## BaF₄LiRb in Cmcm
DFT-r2SCAN results
V/N: 16 Å3/atom

## Cd2Sn2Sb3As in C2
GW (G0W0@HSE06) results
calculated smallest direct gap: 0.12 eV
renormalisation factor Z at the valence-band maximum: 0.75
CBM quasiparticle weight Z: 0.76

## Al₅Ti₃ in P4/mmm
DFT-r2SCAN results
width of the hyperbolic region: 0.00 eV
⟨ε_2^inter⟩ (800–2500 nm): 41

## V3Sn in Pm-3n
DFT-r2SCAN results
bulk elastic modulus: 117 GPa

## Au₅Ga₂La in Immm
DFT-r2SCAN results
average Bader volume per La atom: 22.4 Å³
average Bader volume per Au atom: 22.1 Å³
average Bader volume per Ga atom: 13.9 Å³

## BCFe₂Y in Cmcm
DFT-r2SCAN results
occupation n_4d per Y atom: 2.1
occupation n_3d per Fe atom: 6.6
Fe 3d-band center vs. E_F (occupied states): -2.73 eV
occupation n_2p per B atom: 2.7
B 2p-band center vs. E_F (occupied states): -3.25 eV
occupation n_2p per C atom: 3.3

## AlB₄Na₃O₉ in P2₁/m
r2SCAN shifted to the HSE06 gap results
n(0): 1.54
optical dielectric constant: 2.37
RI at 589 nm: 1.55
Δn(λ → ∞): 0.041
birefringence at 589 nm: 0.042
V-number: 80

## rhodium oxyhydroxide in Pmn2₁
DFT-r2SCAN results
formation energy: -1.0 eV atom⁻¹